First-principles data

compound  space group  system  method  remark  result
C5Ti8  R-3m, #166  -  r²SCAN  -  formation enthalpy -0.85 eV per atom
CdCs2GeTe4(100) surface  C2, #5  -  r2SCAN+rVV10  perhaps lowered by a distortion  E_surf 0.20 J/m²
Br5Ge2Li(010) surface  Imm2, #44  -  r2SCAN+rVV10  -  VBM depth below vacuum 6.38 eV
Ni3Pd4  C2/m, #12  -  r²SCAN  -  maximum on-site magnetic moment 1.06 Bohr magnetons; saturation magnetic polarisation J_s 0.49 T; magnitude of the spin polarization at the Fermi level 73 %; ferromagnetic stabilization energy relative to the lowest competing magnetic order 41 meV per magnetic atom
AsN3Zn2  Imm2, #44  temperature: 300  Boltzmann equation in the hybrid HSE06  -  mean phonon thermal conductivity at room temperature from Boltzmann transport with the HSE06 hybrid functional 42.25 W m-1 K-1; smallest eigenvalue of κ_lat (HSE06, phonon BTE, T = 300 K) 37.89 W m-1 K-1; highest-to-lowest directional ratio of lattice thermal conductivity κ_l at room temperature obtained by solving the BTE with HSE06 1.29; average phonon broadening relative to mode frequency at room temperature from the BTE with the HSE06 hybrid functional 0.82 %; off-diagonal share of the lattice thermal conductivity at room temperature in an HSE06 BTE calculation 0.40 %
HfN2Zn  P-4m2, #115  temperature: 300  Boltzmann equation in PET-MAD, on a structure that the potential relaxed and DFT didn't  -  Tr(κ_L)/3 at room temperature (BTE, ML interatomic potential) 42.14 W m-1 K-1; lattice thermal conductivity along the most conductive direction at room temperature from the Boltzmann transport equation with a machine-learned potential 48.67 W m-1 K-1; lattice thermal conductivity along the least conductive direction at room temperature (BTE, machine-learned potential) 29.09 W m-1 K-1; ratio of maximum to minimum directional lattice thermal conductivity at room temperature from the Boltzmann transport equation with a machine learning interatomic potential 1.67; mean phonon thermal conductivity κ_ph at room temperature for isotopically pure material (Boltzmann transport, machine-learned force field) 45.37 W m-1 K-1; mean frequency-normalised phonon linewidth at room temperature from MLIP-based Boltzmann transport 0.56 %
GdFeNi2  P63/mmc  -  r²SCAN  -  volume 15.0 A^3/atom
PbSc3Te6  C2/m, #12  -  r²SCAN  -  formation enthalpy -1.08 eV per atom
AlF4NO2  P21/c, #14  -  r2SCAN+rVV10  -  formation enthalpy -2.19 eV per atom
Mo3O7F2  Amm2  -  r²SCAN  -  compression modulus 190 GPa
B2LiSr  P4/mmm, #123  -  r2SCAN+rVV10  -  mass density 2.32 g cm⁻³; energy relative to the most stable decomposition products 63 meV atom⁻¹; cohesive energy 4.29 eV per atom; N(E_F) 0.36 per eV per atom
O16Te7Zn2  C2, #5  -  HSE  -  net magnetic moment μ 0.00 μB per atom